First-principles data

We ran PET-MAD-S 1.6 (machine-learned potential) on Sr3SSe2 in P-3m1, no. 164 (uniaxial [1-100] strain of -0.5%) and found that its min. optical phonon freq. at Γ (imag. as negative) is 78.50 cm-1. When Be3Hg2ZnS6 in P3m1 (-2.4% biaxial strain in the (0001) plane) is calculated with PBEsol, the min. optical phonon freq. at Γ (imag. as negative) is 10.74 cm-1. When Li2PdH6 in Fm-3m, no. 225 is calculated with LDA, the min. optical phonon freq. at Γ (imag. as negative) is 215.3 cm-1, the mean clamped-ion dielectric constant is 5.321, the long-wavelength index of refraction (isotropic average) is 2.307 and the birefringence (ne − no) is 0.000. We ran PBEsol on Ca2SnO4 in Pbam and found that its min. optical phonon freq. at Γ (imag. as negative) is 103.9 cm-1, its mean phonon thermal conductivity κph at a temperature of 300 K is 9.995 W m⁻¹ K⁻¹ and its directionally averaged lattice thermal conductivity at 300 K without isotope scattering is 10.15 W m⁻¹ K⁻¹. When 4Hb-tantalum(IV) sulfide in P6_3/mmc, no. 194 (+0.5% (0001) biaxial strain) is calculated with r2SCAN+D3(BJ), the min. optical phonon freq. at Γ (imag. as negative) is 19.42 cm-1. We ran r2SCAN on Sc2Te2Se in Cc and found that its min. optical phonon freq. at Γ (imag. as negative) is 60.09 cm-1. We ran PET-OMAD-S (machine-learned potential) on Ca4NAsTe in Cmcm and found that its min. optical phonon freq. at Γ (imag. as negative) is 41.40 cm-1. We ran HSE06 on niobium(II) sulfide in P-6m2, no. 187 ((10-10) biaxial strain, ε∥ = +2%, ε⊥ = 0) and found that its min. optical phonon freq. at Γ (imag. as negative) is 345.9 cm-1. When RbMgH2F in P4/mmm, no. 123 is calculated with CAM-B3LYP, the min. optical phonon freq. at Γ (imag. as negative) is 162.1 cm-1. When LiSr2AgAs2 in P-6m2, no. 187 is calculated with MACE-MPA-0 (machine-learned potential), the min. optical phonon freq. at Γ (imag. as negative) is 52.57 cm-1. We ran HSE06 on V3C2N in Immm (+0.5% biaxial strain in the (001) plane) and found that its min. optical phonon freq. at Γ (imag. as negative) is -174.6 cm-1. We ran HSE06 on WPt2Ni in Pmmm and found that its min. optical phonon freq. at Γ (imag. as negative) is 98.94 cm-1. We ran PBEsol on LaCuAl2Ga in I4mm (+1.5% biaxial strain in the (001) plane) and found that its min. optical phonon freq. at Γ (imag. as negative) is 102.4 cm-1. When Sr3Ca3CoCu2Al3 in Cm (at 1 GPa) is calculated with PBEsol, the min. optical phonon freq. at Γ (imag. as negative) is 66.93 cm-1. When TaTiWSi6 in Fmm2 is calculated with PET-MAD-S 1.6 (machine-learned potential), the min. optical phonon freq. at Γ (imag. as negative) is 125.5 cm-1. We ran MACE-MPA-0 (machine-learned potential) on BaZnGa in P4/nmm, no. 129 and found that its min. optical phonon freq. at Γ (imag. as negative) is 48.76 cm-1. We ran PBEsol on Zr6Al2GaC3 in C2/m, no. 12 ((001) biaxial strain, ε∥ = -3%, ε⊥ = 0) and found that its min. optical phonon freq. at Γ (imag. as negative) is 101.1 cm-1. When HfZr2TiO8 in Pm, no. 6 (+1% (001) biaxial strain) is calculated with r2SCAN, the min. optical phonon freq. at Γ (imag. as negative) is -87.63 cm-1, the mean clamped-ion dielectric constant is 3.184 and the long-wavelength index of refraction (isotropic average) is 1.784. When PtNiAgAl3 in P4mm, no. 99 is calculated with HSE06, the min. optical phonon freq. at Γ (imag. as negative) is 63.35 cm-1. When WMoS3Te in P3m1, no. 156 is calculated with r2SCAN+D3(BJ), the min. optical phonon freq. at Γ (imag. as negative) is 28.98 cm-1. When IrZnCuGa in F-43m, no. 216 is calculated with PBEsol, the min. optical phonon freq. at Γ (imag. as negative) is 120.9 cm-1. We ran optPBE-vdW on Ti2SiSn in I-4m2, no. 119 and found that its min. optical phonon freq. at Γ (imag. as negative) is 117.3 cm-1. When CaYSb in P4/nmm is calculated with PBEsol, the min. optical phonon freq. at Γ (imag. as negative) is 46.43 cm-1. When Al4PAs2Sb in I-4, no. 82 is calculated with PET-OMAD-S (machine-learned potential), the min. optical phonon freq. at Γ (imag. as negative) is 86.67 cm-1, the mean phonon thermal conductivity κph at a temperature of 300 K is 28.25 W m⁻¹ K⁻¹, the phonon thermal conductivity κph in the plane normal to c at 300 K is 29.87 W m⁻¹ K⁻¹, the lattice contribution to the c-axis thermal conductivity at 300 K is 25.00 W m⁻¹ K⁻¹ and the directionally averaged lattice thermal conductivity at 300 K without isotope scattering is 28.61 W m⁻¹ K⁻¹. We ran BEEF-vdW on Fe2CoSn in F-43m, no. 216 and found that its min. optical phonon freq. at Γ (imag. as negative) is 173.2 cm-1. We ran PBEsol on NiSn in P6_3/mmc, no. 194 (uniaxial [0001] strain of +0.75%) and found that its min. optical phonon freq. at Γ (imag. as negative) is 137.9 cm-1. When BSi2As in I-42d (-0.5% biaxial strain in the (100) plane) is calculated with LDA, the min. optical phonon freq. at Γ (imag. as negative) is 148.4 cm-1. We ran r2SCAN on Ca5Sb2OTe in P4/mmm, no. 123 and found that its min. optical phonon freq. at Γ (imag. as negative) is 48.71 cm-1. We ran PET-OMat-S (machine-learned potential) on LaRuNAs in P4/nmm and found that its min. optical phonon freq. at Γ (imag. as negative) is 71.39 cm-1. We ran MEAM (force field) on cubic titanium monocarbide (uniaxial [001] strain of +0.75%) and found that its min. optical phonon freq. at Γ (imag. as negative) is 680.4 cm-1. When Cu3Co in Pmmm, no. 47 is calculated with HSE06, the min. optical phonon freq. at Γ (imag. as negative) is 103.8 cm-1. When Rh2ZnIn in P4/mmm, no. 123 is calculated with AM05, the min. optical phonon freq. at Γ (imag. as negative) is 126.1 cm-1.